Simulation summary

Formula  Symmetry  Theory  Result
Eu4Pa3O12  P1  DFT-r2SCAN  N(EF) including spin-orbit coupling 0.77 per eV per atom
CsOsCl6  R-3m, rhombohedral  r2SCAN+rVV10  net magnetization 0.00 μB/atom
Sr2Pd2Cu  Immm, orthorhombic  DFT-r2SCAN  ρλ product along the least favorable axis 25.7 ×10⁻¹⁶ Ω m²
Li3ErY2Te6  C2/m  r2SCAN+rVV10  electron effective mass along a 0.37 m_0; effective mass of electrons along the crystallographic b axis 0.37 m_0; out-of-plane (⊥ ab) electron effective mass m* 0.50 m_0
CaFeF6  P-1  DFT-HSE06  computed minimum direct band gap 2.29 eV
Ca2YSe3  Immm, orthorhombic  r2SCAN+rVV10  hyperbolic window width 0.00 eV; ⟨ε2^inter⟩ (800–2500 nm) 1.1
La6WO12  R-3  DFT-r2SCAN  K/μ 2.42; longitudinal wave speed cL 5.56 km s⁻¹; shear wave velocity 2.87 km s⁻¹; average speed of sound 3.21 km s⁻¹; Debye temperature θD 380 K; minimum phonon thermal conductivity 0.99 W m⁻¹ K⁻¹
beta-Cu2P2O7  C2/m, monoclinic  DFT-r2SCAN  K/μ 2.10; longitudinal wave speed cL 6.42 km s⁻¹; shear wave velocity 3.46 km s⁻¹; average speed of sound 3.87 km s⁻¹; Debye temperature θD 517 K; minimum phonon thermal conductivity 1.5 W m⁻¹ K⁻¹